Simulation summary

[DFT-PBEsol] MnPd2Ga (Fm-3m): average DOS within approximately ±0.2 eV of the Fermi level = 0.486 states/eV per atom, average band velocity magnitude at EF = 6.281 10⁵ m/s, spin polarization around the Fermi energy = -19.80 %, maximum local spin moment = 3.634 μB
[DFT-PBEsol] CuPd₂Pt₃ (P3̄m1, no. 164), under 3 GPa: average DOS within approximately ±0.2 eV of the Fermi level = 1.495 states/eV per atom
[TPSS] AgSc₂ (I4/mmm, no. 139): average DOS within approximately ±0.2 eV of the Fermi level = 1.892 states/eV per atom, average band velocity magnitude at EF = 1.956 10⁵ m/s
[DFT-r2SCAN] Au₄Ge (I4̄2m, no. 121), constrained to the Au₄Si lattice: average DOS within approximately ±0.2 eV of the Fermi level = 0.112 states/eV per atom
[DFT (LDA)] MnNi₅RhTa (Pmmm, no. 47), +0.8% [010] uniaxial strain: average DOS within approximately ±0.2 eV of the Fermi level = 0.804 states/eV per atom, spin polarization around the Fermi energy = 12.97 %, maximum local spin moment = 3.207 μB
[DFT-HSE06] Ba₂O₆SnTa (P4/mmm, no. 123): average DOS within approximately ±0.2 eV of the Fermi level = 0.076 states/eV per atom, polycrystalline shear modulus in the Voigt-Reuss-Hill approximation = 81.74 GPa, Young's modulus (Voigt–Reuss–Hill average) = 200.8 GPa, elastic modulus C11 = 296.4 GPa, elastic modulus C12 = 82.51 GPa, elastic modulus C13 = 56.32 GPa
[DFT (LDA)] cesium tetrafluoroargentate(III) (CsAgF₄) (P4/mmm, no. 123): average DOS within approximately ±0.2 eV of the Fermi level = 0.196 states/eV per atom
[HISS] Pd₆TiY₂ (P6/mmm, no. 191) (remark: doubtful): average DOS within approximately ±0.2 eV of the Fermi level = 0.427 states/eV per atom, maximum local spin moment = 1.112 μB
[vdW-DF2] MnN₂Se₂ (P3̄m1, no. 164), (0001) plane strained biaxially by -1.5%: average DOS within approximately ±0.2 eV of the Fermi level = 0.268 states/eV per atom, spin polarization around the Fermi energy = -49.77 %, maximum local spin moment = 2.718 μB
[SCAN] Cu₂GaMg (I4̄m2, no. 119): average DOS within approximately ±0.2 eV of the Fermi level = 0.292 states/eV per atom, average band velocity magnitude at EF = 8.992 10⁵ m/s
[DFT (LDA)] NiAg2CuIn2 (P3m1), -4.5% biaxial strain in the (0001) plane, other dimensions held: average DOS within approximately ±0.2 eV of the Fermi level = 0.286 states/eV per atom
[optB88-vdW] permingeatite (Cu₃SbSe₄), +1% [001] uniaxial strain: average DOS within approximately ±0.2 eV of the Fermi level = 0.311 states/eV per atom
[OFR2] AsTe₂ (R3̄m, no. 166), constrained to the AsSe₂ lattice: average DOS within approximately ±0.2 eV of the Fermi level = 0.554 states/eV per atom
[DFT (LDA)] Fe2Pd3Ni3 (Pmmm), -3% biaxial strain in the (001) plane: average DOS within approximately ±0.2 eV of the Fermi level = 0.883 states/eV per atom, spin polarization around the Fermi energy = -62.25 %, maximum local spin moment = 2.972 μB, magnetocrystalline anisotropy per atom (positive favours an easy axis over an easy plane) = 0.058 meV per atom, MAE per unit volume (positive for easy-axis anisotropy) = 0.798 MJ/m³, orbital magnetic moment μL of the most magnetic species = 0.064 μB
[DFT-r2SCAN] BaPd₂Sb₂ (C2/m, no. 12), under 3 GPa: average DOS within approximately ±0.2 eV of the Fermi level = 0.392 states/eV per atom
[r²SCAN+D3(BJ)] Nb₂PdSe₆ (C2/m, no. 12), (100) plane strained biaxially by -0.5%: average DOS within approximately ±0.2 eV of the Fermi level = 0.152 states/eV per atom, elastic strain energy = 0.387 meV per atom, mean in-plane stress (negative in compression) = -0.577 GPa
[DFT-HSE06] Ir₂MgSn₂ (P4/nmm, no. 129) (remark: doubtful): average DOS within approximately ±0.2 eV of the Fermi level = 0.238 states/eV per atom
[r²SCAN+SOC] NbFe3 (Pm-3m), on the lattice of VFe3: average DOS within approximately ±0.2 eV of the Fermi level = 0.750 states/eV per atom, maximum local spin moment = 1.186 μB, maximum absolute site-resolved orbital moment m_orb = 0.033 μB
[DFT-r2SCAN] Ti3MoRu3Co (P4mm), +1% biaxial strain in the (100) plane: average DOS within approximately ±0.2 eV of the Fermi level = 0.425 states/eV per atom, spin polarization around the Fermi energy = 6.85 %, maximum local spin moment = 1.691 μB
[HLE17] DyAgCu4 (F-43m), on the lattice of UAgCu4: average DOS within approximately ±0.2 eV of the Fermi level = 0.872 states/eV per atom, spin polarization around the Fermi energy = -28.06 %, maximum local spin moment = 4.105 μB
[r²SCAN+rVV10] Se₆Ti₂V (C2/m, no. 12): average DOS within approximately ±0.2 eV of the Fermi level = 0.387 states/eV per atom, spin polarization around the Fermi energy = 67.72 %, maximum local spin moment = 1.386 μB
[DFT-HSE06] D03 Ni₃Sn, under 4 GPa: average DOS within approximately ±0.2 eV of the Fermi level = 0.421 states/eV per atom, average band velocity magnitude at EF = 7.847 10⁵ m/s
[r²SCAN+rVV10] Ag₂Au₅Ni (I4/mmm, no. 139): average DOS within approximately ±0.2 eV of the Fermi level = 0.393 states/eV per atom
[r²SCAN+SOC] BiIrTi₆ (Pm3̄, no. 200), under 3 GPa: average DOS within approximately ±0.2 eV of the Fermi level = 0.985 states/eV per atom
[DFT-r2SCAN] Zr4NiGaN2 (P-6m2), -0.75% biaxial strain in the (0001) plane: average DOS within approximately ±0.2 eV of the Fermi level = 0.683 states/eV per atom, elastic strain energy = 1.185 meV per atom, mean in-plane stress (negative in compression) = -1.848 GPa
[DFT (LDA)] Nb₂Pt₃ (P3m1, no. 156), under 12 GPa: average DOS within approximately ±0.2 eV of the Fermi level = 0.843 states/eV per atom
[DFT-HSE06] AuGa₃Zr₂ (R3̄m, no. 166): average DOS within approximately ±0.2 eV of the Fermi level = 0.324 states/eV per atom
[DFT-PBEsol] CCrNbZr (P6̄m2, no. 187): average DOS within approximately ±0.2 eV of the Fermi level = 1.054 states/eV per atom, spin polarization around the Fermi energy = -5.28 %, maximum local spin moment = 0.554 μB
[DFT (LDA)] AgAu₃Sn₃ (Cm, no. 8), (100) plane strained biaxially by +0.5%: average DOS within approximately ±0.2 eV of the Fermi level = 0.372 states/eV per atom
[vdW-DF-cx] LaCuO3 (R-3c), +1% biaxial strain in the (0001) plane: average DOS within approximately ±0.2 eV of the Fermi level = 0.287 states/eV per atom, elastic strain energy = 1.966 meV per atom, mean in-plane stress (negative in compression) = 2.560 GPa
[BLYP] CuGa₂LaPt₄ (C2/m, no. 12), (001) plane strained biaxially by -0.75%: average DOS within approximately ±0.2 eV of the Fermi level = 0.393 states/eV per atom
[GAM] CaPdSi2Ge (I4mm), on the lattice of CaPdGa2Ge: average DOS within approximately ±0.2 eV of the Fermi level = 0.291 states/eV per atom